DFT results

Crystal; System; Theory; Remark; Result
cubic diamond (carbon); pair made of a substitutional tin atom and a substitutional oxygen atom (Sn_C–O_C), charge -1, C1 symmetry, local vibrational mode: the only one, mainly a stretch of C-O; DFT-r2SCAN; -; "change in harmonic vibrational frequency upon ¹⁸O labeling of the ¹⁶O atom of the defect -33.2 cm-1; ¹²C→¹³C isotope shift of the harmonic frequency for one C atom 1.29 Å from the defect's O -28.1 cm-1"
the reaction Rh(cod)(Cp)* → Rh(cod)* + (Cp)* on Rh(100); cod: 1,5-cyclooctadiene; rev-vdW-DF2; this method puts whole depositions too far uphill; ΔE_rxn (species adsorbed separately) -2.54 eV
gallium zinc oxide (amorphous, 1 Ga per 5 Zn); "Zn atom (with a share of the trapped electrons; neighbours O at 1.97, 2.12 and 2.18 Å; nearest metal Zn at 2.46 Å; 1.78 Å from the defect) at an O vacancy holding one H (charge -1; as H on metal; the missing O was bonded to 4 Zn; nearest metals Zn at 1.6 Å, Zn at 1.8 Å, Zn at 2.1 Å, Zn at 2.3 Å and Zn at 3.1 Å)"; DFT-r2SCAN; "such values missed their lab check; a learned potential made the glass; it may ionize in a larger cell; metals trap two of the electrons, and in HSE06 such forms are almost never as stable as charge +1"; "nuclear quadrupole coupling constant C_Q of ⁶⁷Zn -28.7 MHz; asymmetry parameter η of the electric field gradient tensor 0.43"
clean bixbyite Sc2O3(111); ligand transfer O* + SOCl2 → O-SOCl* + Cl*, which hands Cl to a top Sc atom (originally bonded to 5 O), in-plane supercell area: 1.67 nm2; transition-state theory on ωB97M-V//r2SCAN+rVV10; "not checked against measurements; the ligand ends on another atom"; "log10 of the pseudo-first-order rate constant in s⁻¹ per free site, from the gas at 1 Torr and 150 °C 3.7; log10 of the pseudo-first-order rate constant in s⁻¹ per free site, from the gas at 1 Torr and 250 °C 3.1; log10 of the pseudo-first-order rate constant in s⁻¹ per free site, from the gas at 1 Torr and 350 °C 2.8; log10 of the first-order rate constant in s⁻¹ for reaction of the adsorbed reactant at 150 °C 5.1; log10 of the first-order rate constant in s⁻¹ for reaction of the adsorbed reactant at 250 °C 6.5; log10 of the first-order rate constant in s⁻¹ for reaction of the adsorbed reactant at 350 °C 7.5"